Computed values

With G0W0 with spin-orbit coupling, we obtain for K₂GeAs₂ [Ibam, no. 72] a calculated electronic band gap of 1.97 eV.

With derived from AMSET without the carriers' screening of phonons (r2SCAN's bands fitted to HSE06's, with spin-orbit coupling), and from the phonons' Boltzmann equation (r2SCAN+rVV10), we obtain for Cs₂SiSe₃ [C2/m, no. 12] a peak n-type ZT at 900 K with the lattice thermal conductivity scaled from 300 K of 0.274.